DFT results

| formula | space group | system | theory | remark | result |
|---|---|---|---|---|---|
| La-doped wurtzite Al$_{0.75}$Sc$_{0.25}$N with La on 16.7% of cation sites | - | (0001) film at -1% biaxial strain, one quasi-random Al28Sc12La8N48 cell | PBEsol | not checked against measurements | longitudinal wave velocity along the c axis at constant electric displacement 7.48 km/s |
| quartz (SiO$_2$) | P3$_2$21 | B$_{Si}$–As$_{Si}$ center, charge -1, spin 1/2, about C1 symmetry, nucleus: Si with 4 O at 1.60 to 1.63 Å, 3.19 Å from the atom with the most spin | PBEsol on HSE06 geometries | this charge is never the stable one | local spin population from Voronoi analysis 0.009 electrons |
| neutral Rb atom interacting with a neutral Sb atom in vacuum | - | lowest electronic state found, the interaction energy over the bare nuclei's repulsion | scalar-relativistic r2SCAN | not checked against measurements | screening function at an interatomic distance of 0.3 Å 0.122; screening function at an interatomic distance of 0.35 Å 0.0977; screening function at an interatomic distance of 0.4 Å 0.0777; screening function at an interatomic distance of 0.45 Å 0.0619; screening function at an interatomic distance of 0.5 Å 0.0504; screening function at an interatomic distance of 0.6 Å 0.0350 |
| gaseous Ta(OH)3 | - | - | PBE0-D3(BJ) | - | Ta-L bond length (L bound through O) 1.854 Å; intrinsic atomic orbital charge on the central Ta 0.99 e; Bader charge of the central Ta atom 1.91 e |
| (0001)-oriented Ru surface carrying 25% of a monolayer of O in hcp hollows with 2×2 ordering | - | reaction Ru(EtCp)2 → C14H17Ru* + H* (dissociative adsorption), 1.01 nm² cell | r2SCAN+rVV10 | - | Bader charge of the reacting Ru atom at the transition state 0.24 e; Bader charge of the reacting O atom at the transition state -0.94 e; Bader charge of the reacting C atom at the transition state -0.18 e; Bader charge of the reacting H atom at the transition state -0.07 e |
| Hf | P63/mmc | O migration by the interstitial mechanism, in the slowest direction, nearly isotropic | PBEsol + harmonic transition-state theory on rescaled r2SCAN geometries and vibrations | the same calculation in r2SCAN missed its lab check on diffusivities | base-10 logarithm of the diffusivity D (m²/s) at 100 °C -35.8; base-10 logarithm of the diffusivity D (m²/s) at 400 °C -22.6; base-10 logarithm of the diffusivity D (m²/s) at 800 °C -16.5; diffusion activation energy Q (from the slope of the Arrhenius plot at 400 °C) 2.19 eV; log10 of the diffusion pre-exponential factor D$_0$ (m²/s) at 400 °C -6.2 |
| an O vacancy near the interface of amorphous HfO2 on amorphous In3GaZn2O8 | - | 6.6 Å into the amorphous In3GaZn2O8 from interface 2, at a site bonded to 1 Ga + 1 In + 1 Zn | r2SCAN | one site in one model; a metastable level in HSE06; the glass itself may hold the carrier; the defect moves or rebonds away from this site; a nearby site is lower; a lower state of another sort isn't counted; not converged with the cell's size; a lower structure may be missing; the same calculation in HSE06 missed its lab check | (+2/+1) charge transition level above the VBM of amorphous In$_3$GaZn$_2$O$_8$ 1.12 eV |
| Zr$_2$Al | I4/mcm | r2SCAN structure | r2SCAN + Boltzmann transport with a constant relaxation time | this method missed its lab check on Hall coefficients for a constant mean free path | ordinary Hall coefficient R$_0$ at 295 K in a weak field parallel to a (negative for electron-like carriers) 1.13 ×10⁻¹⁰ m³/C; ordinary Hall coefficient R$_0$ in the low-field limit (T = 295 K, H ∥ c, negative for electrons) 3.52 ×10⁻¹⁰ m³/C; ordinary R$_H$ at 295 K (low-field limit, directional average, negative if electron-like) 1.93 ×10⁻¹⁰ m³/C |
| H/Si(110) with one H atop every surface Si atom | - | recoil ejection of H from the surface, kick along the outward normal to the H atom, which has 1 H-Si bond to the surface and is outermost, 1.25 nm² cell at 0 K | r2SCAN molecular dynamics | this method missed its lab check on differences between elements' cohesive energies | recoil energy threshold 3.69 eV; E$_{th}$(recoil)/E$_{removal}$(frozen atoms) 1.06 |
| Bi in place of Hf at the 180° domain wall on (010) in polar orthorhombic (Pca21) Hf0.5Zr0.5O2 | - | with the tetragonal pattern reversed and the polar layers in register, which is locally Pbca, cations ordered in planes that alternate along c, charge -1, defect at (0, 0, 0) of the non-polar parent's cell, one defect per 53 Å² of wall, wall moving with oxygen crossing the cation plane | r2SCAN+rVV10 | not checked against measurements | intrinsic domain-wall motion barrier (no defect) for the same wall area 0.743 eV |
| NiAl | Pm-3m | free-standing 3.04 nm thick (110) film, 15 atomic layers | r2SCAN | - | geometry-optimised interlayer separation (layers 1 and 2 from the top) 2.016 Å; geometry-optimised interlayer separation (layers 2 and 3 from the top) 2.014 Å; geometry-optimised interlayer separation (layers 3 and 4 from the top) 2.030 Å |
| amorphous InGaZnO_x (In/Ga/Zn molar ratio 3/1/2) | - | O atom (bonded to 1 In, 2 Ga and 1 Zn; 2.99 Å from the defect) at interstitial H (charge -1; as a hydroxyl; nearest metals Zn at 2.3 Å, Zn at 2.5 Å, In at 2.6 Å, In at 2.6 Å and In at 2.9 Å) | r2SCAN | such values missed their lab check; a learned potential made the glass; it may ionize in a larger cell; metals trap two of the electrons, and in HSE06 such forms are almost never as stable as charge +1; the sign means little, as η is near 1 | ¹⁷O quadrupole coupling C_Q (eQV_zz/h) -3.56 MHz; electric field gradient asymmetry parameter 0.90 |
| the gas-phase dissociative electron attachment e⁻ + Pt(CO)3(NH3) → Pt(CO)3⁻ + NH3 | - | - | B2GP-PLYP-D3(BJ)//ωB97X-D3(BJ) | not checked against measurements | thermochemical reaction threshold ΔE(0 K) -1.05 eV |
| 1T-SnS$_2$ (monolayer, free-standing), defect: N adatom | - | - | dielectric-dependent range-separated hybrid r2SCAN | a further charge may be stable | most stable charge state for E$_F$ at midgap 0.00 e; highest thermodynamically stable charge state 2 e; lowest thermodynamically stable charge state -1 e |
| amorphous In-Ga-Zn oxide (In:Ga:Zn = 2:1:2) | - | Zn atom (bonded to 5 O at 1.93 to 2.29 Å), defect-free, quenched sample 4 | r2SCAN with semicore states | such values missed their lab check; a learned potential made the glass | electric quadrupole interaction constant C_Q(⁶⁷Zn) 21.0 MHz |
| a-Al$_2$O$_3$ with an OH site density of 7.2 sites/nm² | - | reaction O-[C3H7Cl2Si]* + MoO2Cl2 → O-MoOCl2(O[C3H7Cl2Si])* at a full inhibitor layer of trichloro(propyl)silane (bound by Si(nPr)Cl3 + H* → SiC3H7Cl2* + HCl; 2.7 per nm²), 1.11 nm² cell | r2SCAN+rVV10 | not checked against measurements; one patch of a glass that a learned potential made; the slab has a lower form | ΔE$_{rxn}$ (separated reactants → adsorbed products) -1.00 eV |